Simulation summary

formula  system  functional  remark  result
Si(100)-(2×1), with one NH2 and one H on each dimer, and every NH2 on the same side of the row  reaction N-H* + Zr(NMe2)4 → N-Zr(NMe2)3* + HNMe2 (first ligand exchange), 1.18 nm² cell  HSE06-D3(BJ)//r²SCAN+rVV10  not checked against measurements  reactant Ead (negative for exothermic adsorption) -1.04 eV; overall reaction energy ΔE (isolated reactants → isolated products) -0.72 eV; final-state energy with the by-product desorbed, referenced to the isolated reactants (best site found) -0.91 eV; reaction energy ΔEr before product desorption, referenced to the separated reactants -1.29 eV; energy change on desorption of the product molecule (adsorbed → gas) 0.57 eV
amorphous SiO2 surface bearing 4.1 OH per square nanometre  etch step (*O)3Si(OH) + HF(g) → (*O)3SiF + H2O(g) (HF replacing OH), one Si at the site coordinated before the step to O at 1.60, 1.63, 1.64 and 1.64 Å, 1.45 nm² simulation cell  ωB97M-V//r²SCAN+rVV10  not checked against measurements; one patch of a glass that a learned potential made; one site of one small amorphous model; the surface is metastable, as it has a lower form  binding energy of the reactant on the surface before reaction (negative if bound) -0.49 eV; overall reaction energy, separated reactants to separated products -0.23 eV; energy of the separated products relative to the separated reactants, at the most favourable site found -0.29 eV; ΔE from separated reactants to adsorbed products, prior to desorption -0.56 eV; energy of the desorbed gaseous product relative to its adsorbed state 0.33 eV